gaseous SbHMe2 by PBE0-D3(BJ) -> electric dipole moment 0.78 D, ε_HOMO -6.67 eV, theoretical HOMO-LUMO separation 6.30 eV, zero-point vibrational energy (ZPVE) 208.3 kJ/mol, standard entropy S° at 298 K 325 J/(mol K), harmonic ν̃ of the most intense IR band 1929 cm-1